First-principles data

Calculations on yttrium orthoscandate (Pm-3m, no. 221) with DFT (PBEsol) (remark: doubtful: it includes the strain energy of another functional's geometry) yield an enthalpy of formation of -3.15 eV per atom. Calculations on the niobium tungsten oxide Nb3WO8 (P2/m, no. 10) with DFT (PBEsol) yield an enthalpy of formation of -2.46 eV per atom. Calculations on MnIn2O4 (Fd-3m) with DFT (PBEsol) yield an enthalpy of formation of -1.57 eV per atom. With DFT (PBEsol), we obtain for intermetallic TiWRh2 (P4/mmm, no. 123) an enthalpy of formation of -0.42 eV per atom. With r2SCAN+rVV10, we obtain for the lead hafnium tin oxide Pb3Hf2SnO9 (P4mm, no. 99) (remark: doubtful: it includes the strain energy of another functional's geometry) an enthalpy of formation of -2.50 eV per atom. With DFT (PBE), we obtain for boron antimonide (P6_3mc, no. 186) an enthalpy of formation of 0.42 eV per atom. With DFT (LDA), we obtain for the hafnium palladium sulfide HfPdS4 (P2/m, no. 10) (remark: doubtful: it includes the strain energy of another functional's geometry) an enthalpy of formation of -0.94 eV per atom. With DFT (PBEsol), we obtain for BaSrHgP2 (P3m1) an enthalpy of formation of -0.73 eV per atom.